{"formula": "GdFeO3-type lanthanum titanium trioxide", "xc": "r2SCAN+U", "shear modulus G [GPa]": 66, "elastic modulus (E) [GPa]": 174}